DFT results

With DFT-LDA, we obtain for Ta2NbW13 in Amm2 a near-Fermi-level density of states (DOS, window half-width ≈ 0.4 eV) of 0.424 states/eV per atom.

Calculations on a slab model of the (101) surface of AgTi (about 14 Å thick) with DFT (PBEsol) yield a near-Fermi-level density of states (DOS, window half-width ≈ 0.2 eV) of 0.784 states/eV per atom.

Calculations on a neutral Zn-site vacancy in AlZnCa6 in #12 (32-atom cell) with DFT (r2SCAN) yield a mean radial displacement of the defect's first coordination shell (positive outward) of 0.033 Å and a maximum displacement of a host atom from its unrelaxed position of 0.047 Å.

Calculations on Mg3SeTe2 in #9 with HSEsol yield a calculated E_g of 3.0 eV.

Calculations on a N dopant on an O site in Cs3TeO3F3 in #146 (1 in 9) with DD-PBE0 yield a calculated widest band gap in the vicinity of the Fermi level of 4.878 eV, a calculated energy separation between the highest filled and lowest empty states of 4.878 eV, a total spin moment per cell of 1 Bohr magnetons and a maximum local spin moment of 0.728 Bohr magnetons.

With DFT (PBEsol), we obtain for a neutral Ga-site vacancy (site 2 of 2) in AlGaP2 in #25 (48-atom cell, from the pure elements) (remark: doubtful) a formation energy E_f of 4.6 eV.

With r2SCAN+D3(BJ), we obtain for a Sc dopant on a Zr site in ZrHf2S4Se2 in #1 (1 in 4) a calculated widest band gap in the vicinity of the Fermi level of 1.112 eV and a calculated energy separation between the highest filled and lowest empty states of 0.000 eV.

Calculations on Al3PtTiTa in #186 with BEEF-vdW yield a cell volume per atom of 16 Å³ per atom.

With DFT (PBEsol), we obtain for an InZn2Ba4(11-20) slab in #166 (8.6 Å film) a surface energy γ of 0.4 J/m^2.

With r2SCAN+D3(BJ), we obtain for Te substituting for Se (site 1 of 3) in Ge2SSe3 in Cm (1 in 18) a calculated widest band gap in the vicinity of the Fermi level of 1.303 eV and a calculated energy separation between the highest filled and lowest empty states of 1.303 eV.

With r2SCAN+rVV10, we obtain for an Ag dopant on a Pt site in Cu2PtFe in #119 (1 in 8) a near-Fermi-level density of states (DOS, window half-width ≈ 0.4 eV) of 0.568 states/eV per atom, a spin polarization P close to the Fermi level of -55.89 %, a total spin moment per cell of 28.67 Bohr magnetons and a maximum local spin moment of 3.335 Bohr magnetons.

Calculations on FeCo4Pd3Pt3Cu in Pm with EAM (force field) yield a polycrystalline shear modulus in the Voigt-Reuss-Hill approximation of 60.98 GPa, a Hill-averaged Young's modulus of 166.7 GPa, a Γ-point frequency of the computational cell's topmost phonon branch of 261.2 cm-1, a mixing energy relative to FeCo4Pt6Cu and FeCo4Pd6Cu in the Pmm2 structure of 16.46 meV atom⁻¹, a VRH Poisson's ratio of 0.367 and a v_L (polycrystal) of 4.643 km/s.

With DFT (PBEsol), we obtain for the (010) surface of TaNbMoP3 in Cm (6.5 Å film) a surface energy γ of 2.7 J/m^2.

Experimentally, SnO2 (P42/mnm) has a band gap of 3.6 eV (n-type). Calculations on a Pd dopant on a Sn site in tetragonal rutile tin(IV) oxide (25% Pd) with DD-RSH-CAM yield a calculated widest band gap in the vicinity of the Fermi level of 3.642 eV and a calculated energy separation between the highest filled and lowest empty states of 3.642 eV.

With MS0, we obtain for Al3RhNb2 in #194 a near-Fermi-level density of states (DOS, window half-width ≈ 0.4 eV) of 0.552 states/eV per atom.

With DFT (PBEsol), we obtain for BaPtTe in Cmcm a bulk modulus B of 65 GPa.

With hybrid DFT (HSE06), we obtain for Cu15Ni4Rh in #123 a near-Fermi-level density of states (DOS, window half-width ≈ 0.4 eV) of 0.351 states/eV per atom.

Calculations on a neutral Ti-site vacancy (site 1 of 2) in WTi3Si8 in #21 (24-atom cell) with SCAN yield a near-Fermi-level density of states (DOS, window half-width ≈ 0.4 eV) of 0.303 states/eV per atom.

With DFT (r2SCAN), we obtain for Sn2MnZr6 in #189 a near-Fermi-level density of states (DOS, window half-width ≈ 0.4 eV) of 0.960 states/eV per atom.

Calculations on a Sb dopant on a S site in MoSTe in #62 (1 in 8) with optB88-vdW yield a calculated widest band gap in the vicinity of the Fermi level of 0.711 eV and a calculated energy separation between the highest filled and lowest empty states of 0.000 eV.

With MACE-MPA-0 (machine-learned potential), we obtain for CaBiO3 in R-3 an elastic stiffness c44 of 49.95 GPa, a VRH Poisson's ratio of 0.303, a v_L (polycrystal) of 5.151 km/s, a transverse elastic wave velocity in the polycrystal of 2.737 km/s and a Debye temperature derived from elastic moduli of 366.0 K.

Calculations on a neutral Zr-site vacancy (site 1 of 2) in TiZr2GeO8 in #1 (36-atom cell) with hybrid DFT (HSE06) yield a mean radial displacement of the defect's first coordination shell (positive outward) of 0.238 Å and a maximum displacement of a host atom from its unrelaxed position of 0.838 Å.

Calculations on ZnCo3 in #123 with DFT (r2SCAN) yield a near-Fermi-level density of states (DOS, window half-width ≈ 0.2 eV) of 0.535 states/eV per atom, a mean carrier speed at the Fermi energy of 4.393 10⁵ m/s, a spin polarization P close to the Fermi level of -51.91 % and a maximum local spin moment of 1.924 Bohr magnetons.

Calculations on a neutral Se-on-Te antisite (site 1 of 6) in Mo3WSe2Te6 in #8 (24-atom cell) with DFT (r2SCAN) yield a calculated widest band gap in the vicinity of the Fermi level of 0.607 eV and a calculated energy separation between the highest filled and lowest empty states of 0.607 eV.

Calculations on SnTi2Hf2S10 in #12 with rVV10 yield a formation enthalpy of -1.3 eV/atom.

Calculations on AgIn2AsSe2 in I-4m2 with DFT (r2SCAN) yield a lattice constant a of 4.273 Å, a cell length c of 18.57 Å, a volumetric mass density of 5.588 g/cm^3, an avg. NN distance r_NN of 2.634 Å and a closest atom–atom distance of 2.629 Å.

Calculations on a F dopant on an O site in MoCs2OCl5 in #107 (1 in 4) with DFT (r2SCAN) yield a calculated widest band gap in the vicinity of the Fermi level of 1.039 eV and a calculated energy separation between the highest filled and lowest empty states of 0.000 eV.

Calculations on a Mn dopant on a Si site (site 2 of 3) in Ge13Si3 in #8 (1 in 12) with DFT (PBEsol) (remark: doubtful: the moment doesn't fit the electron count, so bands are partly filled on this k-mesh) yield a total spin moment per cell of 3.183 Bohr magnetons and a maximum local spin moment of 3.178 Bohr magnetons.

With DFT (r2SCAN), we obtain for a slab model of the (110) surface of GaCoMnNb (about 10 Å thick, with Rh for the outermost Co) (remark: doubtful) an E_vac − E_F of 4.5 eV.

Calculations on the (111) surface of Na in Im-3m (19.3 Å film) with hybrid DFT (HSE06) (remark: doubtful) yield a near-Fermi-level density of states (DOS, window half-width ≈ 0.2 eV) of 0.522 states/eV per atom.

Calculations on an IrFe3(100) slab in #59 (8.0 Å film) with MS-PBEl (remark: doubtful: it includes the strain energy of another functional's geometry) yield a surface energy γ of 2.9 J/m^2.

Calculations on the (110) surface of LaAuCuGa2 in P4/nmm (4.3 Å film) with DFT (PBEsol) yield a calculated E_g of 0.0 eV.